DFT results

compound, symmetry, case, method, remark, E_vac − E_VBM [eV]
triclinic C10H8N14Zn (010) surface, #2, "terminated by N (out of 3 N) over N (out of HN2), a half layer of H, HN (out of HN2), 2 N (out of 3 N) and H, from the bulk band edges", r²SCAN+rVV10, -, 5.65
skutterudite Co2Ge3S3 (11-20) surface, -, "terminated by S over Ge, from the bulk band edges", HSE06, -, 4.97
orthorhombic SrCaSn2O6 (110) surface, #31, "terminated by Sr (out of SrO) over O, O (out of SrO) and O, from the bulk band edges", r²SCAN, -, 6.51
beta-ReCl4, P2/c, "(010) surface, ending in 2 Cl over 2 Cl, from the bulk band edges", r²SCAN+rVV10, -, 6.83
trirutile-type NiSb2O6 (110) surface, -, "terminated by 3 O over Ni2Sb4O6, from the bulk band edges", HSE06, -, 9.14
Ca3TeO6, P21/c, "(10-1) surface, ending in O over O, O and Ca, from the bulk band edges", r²SCAN, -, 6.61
rhombohedral Bi6TeO12 (14-50) surface, #148, "terminated by 2 Bi (out of Bi6TeO4) over 2 O, 2 O, Bi4TeO4 (out of Bi6TeO4) and 2 O, from the bulk band edges", r²SCAN, -, 5.21
stephanite (Ag5SbS4), -, "(110) face, terminated by a half layer of Ag over a half layer of S, a half layer of S, a half layer of Ag and Ag, from the bulk band edges", HSE06, -, 6.15
Sr2ZrO4, Pbam, "(111) surface, ending in 2 O over SrO, from the bulk band edges", r²SCAN, -, 4.57
cubic ScRhTe (111) surface, #216, "terminated by a half layer of Te over Rh, from the bulk band edges", HSE06, -, 5.02
La5Gd3O12, P1, "(01-1) surface, ending in LaO2 over LaGdO2 and O, from the bulk band edges", r²SCAN, -, 4.48
hexagonal LaCuO2 (10-11) surface, #194, "terminated by a half layer of La over O, from the bulk band edges", r²SCAN, -, 3.37
IrP3O9, P-1, "(01-1) surface, ending in O over P, from the bulk band edges", r²SCAN, -, 7.59
petedunnite (CaZnSi2O6), -, "(110) face, terminated by O over Zn, from the bulk band edges", HSE06, -, 8.54
monoclinic Ga4NbO8 (010) surface, #12, "terminated by GaO1.5 (out of Ga4NbO8) over Ga3NbO6.5 (out of Ga4NbO8) and Ga4NbO8, from the bulk band edges", r²SCAN, -, 4.49
Sr8PtSi2O14, C2, "(001) surface, ending in SrO over O, from the bulk band edges", HSE06, -, 4.38
cubic AgInCr4Se8 (110) surface, #216, "terminated by a half layer of Se over AgInCr2Se4, from the bulk band edges", HSE06, -, 5.92
Pb2PdBr6, P21/c, "(111) surface, ending in Br over Br and Br, from the bulk band edges", r²SCAN+rVV10, -, 6.60
rhombohedral ZnP2N4 (11-20) surface, #148, "terminated by ZnP2 over 6 N, from the bulk band edges", HSE06, -, 7.13
trigonal Ba3CdTa2O9 (01-12) surface, #164, "terminated by a half layer of O over BaTa, from the bulk band edges", r²SCAN, -, 5.78
orthorhombic SrSeO3 (010) surface, #62, "terminated by O over SrSeO, from the bulk band edges", HSE06, -, 7.31
chalcopyrite AgAlSe2, I-42d, "(101) surface, ending in Ag over Se, from the bulk band edges", r²SCAN, -, 5.78
C18H20Cu2I2N2O4S2, P-1, "(01-2) surface, ending in H over H, O, C, H, H, HI, CH, H, C2OH and CNS, from the bulk band edges", HSE06, -, 5.38
triclinic SrCaNi(PO4)2 (001) surface, #2, "terminated by Ni over O, from the bulk band edges", r²SCAN+U, -, 6.04
monoclinic BeAs2 (110) surface, #15, "terminated by 2 As over BeAs, from the bulk band edges", r²SCAN, -, 5.29
orthorhombic SrEr2O4 (001) surface, #62, "terminated by O over O and Sr, from the bulk band edges", HSE06, 4f levels left out, 6.30
hexagonal K5AuP2 (10-11) surface, #194, "terminated by K over K, K and KP, from the bulk band edges", r²SCAN+rVV10, -, 1.99
tetragonal CuCr2O4 (001) surface, #141, "terminated by Cr2O4 over Cu, from the bulk band edges", r²SCAN, -, 5.29
Ag3SiF7, Cm, "(010) surface, ending in Ag over 2 F, from the bulk band edges", HSE06, -, 8.63
HgCdSeS, R3m, "(01-18) surface, ending in HgCdSeS over HgCdSeS, from the bulk band edges", r²SCAN+rVV10, -, 5.55
tetragonal Al2AsP (001) surface, #122, "terminated by a half layer of Al over AsP, from the bulk band edges", HSE06, -, 5.85
monoclinic KOH·4H2O (010) surface, #14, "terminated by H over H and O, from the bulk band edges", r²SCAN+rVV10, -, 6.04